First-principles data

- BaHfN2 (space group P4/nmm): DFT (PBE) atomic volume 18.2 A^3/atom
- calcium hafnate (CaHfO3) (space group Cmcm): r2SCAN meta-GGA atomic volume 12.4 A^3/atom
- KTlCl (space group Cmcm): r2SCAN+rVV10, from the optical spectrum ω_p,intra 4.40 eV
- Ho3In (space group Pm-3m): r2SCAN meta-GGA (remark: 4f moments left out) maximum local magnetic moment 0.33 μ_B, saturation magnetization 0.15 T, magnitude of the spin polarisation of the Fermi-level density of states 40 %, energy change from FM to the most stable non-FM ordering 9 meV per magnetic atom
- KCu8Se2 (space group Cmmm): DFT (PBEsol) mass per unit volume 6.96 g/cc, density of states at the Fermi energy 0.29 per eV per atom
- BaZn2P2 (space group I4/mmm): HSE06 hybrid DFT calculated energy band gap 0.50 eV
- NaTlO (space group C2/m): r2SCAN+rVV10 mass per unit volume 7.32 g/cc, formation energy ΔE_cp relative to the most competing phases -26 meV per atom, E_coh per atom 3.21 eV atom⁻¹
- calcium iodate (Ca(IO3)2) (space group P21): r2SCAN meta-GGA max. k_t² 37.8 %, d_33,max 65.3 pC/N, maximum longitudinal piezoelectric stress coefficient 0.94 C m⁻², highest longitudinal piezoelectric g constant 758.1 mV m/N, d_h 51.1 pC/N, largest shear component of the piezoelectric tensor d_ij 52.4 pC/N
- Rb2SeI2Cl4 (space group I4/m): r2SCAN+rVV10 effective mass of electrons 0.36 m_0
- Sc5Rh4Cd7 (space group P4/mmm): r2SCAN meta-GGA ΔE_f -0.57 eV atom⁻¹
- Cs2NaSbSe4 (space group I-42m): DFT (PBEsol) calculated energy band gap 1.59 eV
- HoPd5Ge (space group P4/mmm): r2SCAN meta-GGA atomic volume 16.6 A^3/atom